HSE06 (relaxed in HSE06) run on interstitial H in amorphous In-Si-O with an In/Si atomic ratio of 14/1 (remark: a learned potential made the glass; not checked against measurements) finished: site-to-site spread (SD) of the lowest single-hop O–O proton transfer barrier, q = +1 = 0.14 eV
HSE06 (relaxed in HSE06) run on interstitial O in a non-crystalline In-Ga-Zn mixed oxide (In:Ga:Zn = 1:3:6 by moles of metal) (remark: a learned potential made the glass; not checked against measurements; it may sooner change its charge at some sites; a lower hop is often missed) finished: standard deviation over sites of the lowest single-hop barrier (charge -2, the spare oxide ion moves on) = 0.35 eV
HISS run on oxygen vacancy (V_O) in amorphous aluminum tin zinc oxide with Al:Sn:Zn = 1:2:4 (remark: a learned potential made the glass; not checked against measurements; in r2SCAN it would probably ionise first at most sites; a larger cell would probably lower r2SCAN's barrier at some sites) finished: standard deviation over sites of the lowest single-hop vacancy migration barrier, charge 0 = 0.60 eV
HISS run on interstitial O in amorphous In-Ga-Zn oxide (In:Ga:Zn = 2:1:3) (remark: a learned potential made the glass; not checked against measurements; it may sooner change its charge at most sites; a lower hop is often missed) finished: standard deviation over sites of the lowest single-hop barrier (charge 0, the O-O bond passes to another pair of O) = 0.20 eV
DD-PBE0 run on interstitial Cl in a non-crystalline In-Ga-Zn mixed oxide (In:Ga:Zn = 1:1:2 by moles of metal) (remark: a learned potential made the glass; not checked against measurements; a lower hop is often missed; one hop doesn't show how mobile it is) finished: spread (standard deviation) across sites of the lowest one-hop diffusion barrier of Cl, charge -1 = 0.55 eV
HSE06 (relaxed in HSE06) run on interstitial O in a non-crystalline In-Ga-Zn mixed oxide (In:Ga:Zn = 10:1:1 by moles of metal) (remark: a learned potential made the glass; not checked against measurements; it may sooner change its charge at most sites; a lower hop is often missed) finished: standard deviation over sites of the lowest single-hop barrier (charge 0, the O-O bond passes to another pair of O) = 0.34 eV
hybrid DFT (HSE06) run on interstitial H in amorphous In-Ta-O with an In/Ta atomic ratio of 5/1 (remark: a learned potential made the glass; not checked against measurements; in r2SCAN it would probably ionise first at most sites) finished: standard deviation among sites of the lowest barrier to a single H jump between cations, q = -1 = 0.28 eV
HISS run on interstitial O in amorphous In-Ga-O with an In/Ga atomic ratio of 1/2 (remark: a learned potential made the glass; not checked against measurements; it may sooner change its charge at most sites; a lower hop is often missed) finished: standard deviation over sites of the lowest single-hop barrier (charge 0, the O-O bond passes to another pair of O) = 0.20 eV